Computed values

1. orthorhombic AuKSe (Cmcm): r²SCAN+rVV10, harmonic r2SCAN-calculated lowest optical vibrational frequency at Γ (minus sign for imaginary modes) 24 cm-1, r2SCAN maximum zone-center phonon frequency without the nonanalytic correction 235 cm-1, lowest r2SCAN phonon frequency at zone-boundary points q = G/2 (negative if imaginary) -6 cm-1, r²SCAN maximum phonon frequency ω<sub>max</sub> 246 cm-1
2. B2 InPd: r²SCAN, harmonic r2SCAN-calculated lowest optical vibrational frequency at Γ (minus sign for imaginary modes) 139 cm-1, r2SCAN maximum zone-center phonon frequency without the nonanalytic correction 139 cm-1, lowest r2SCAN phonon frequency at zone-boundary points q = G/2 (negative if imaginary) 51 cm-1, r2SCAN most negative phonon frequency (0 if no imaginary modes) 0 cm-1, r²SCAN maximum phonon frequency ω<sub>max</sub> 169 cm-1, r²SCAN mean phonon frequency 103 cm-1
3. triclinic Al<sub>2</sub>O<sub>12</sub>Sn<sub>4</sub> (P-1): r²SCAN+rVV10, harmonic r2SCAN-calculated lowest optical vibrational frequency at Γ (minus sign for imaginary modes) 76 cm-1, r2SCAN maximum zone-center phonon frequency without the nonanalytic correction 876 cm-1, lowest r2SCAN phonon frequency at zone-boundary points q = G/2 (negative if imaginary) 18 cm-1, r2SCAN most negative phonon frequency (0 if no imaginary modes) 0 cm-1, r²SCAN maximum phonon frequency ω<sub>max</sub> 879 cm-1, r²SCAN mean phonon frequency 405 cm-1
4. orthorhombic BaO<sub>4</sub>Y<sub>2</sub> (Pnma), element: Ba: r²SCAN, harmonic r2SCAN-calculated lowest optical vibrational frequency at Γ (minus sign for imaginary modes) 56 cm-1, r2SCAN maximum zone-center phonon frequency without the nonanalytic correction 573 cm-1, lowest r2SCAN phonon frequency at zone-boundary points q = G/2 (negative if imaginary) 41 cm-1, r2SCAN most negative phonon frequency (0 if no imaginary modes) 0 cm-1, r²SCAN maximum phonon frequency ω<sub>max</sub> 583 cm-1, r²SCAN mean phonon frequency 275 cm-1